Calculated properties

Task: estimate the r2SCAN+rVV10 result for a C atom (bonded to 2 F and 2 C; one of 4 alike) of intact adsorbed octafluorocyclobutane on clean (-111)-oriented monoclinic ZrO2 surface (coverage 0.75 per nm²).
Answer: minimum C–F bond length 1.33 Å, largest bond length d(C–F) 1.34 Å, d(C–C) 1.57 Å and vertical offset Δz from the highest non-H atom of the pre-adsorption surface 3.6 Å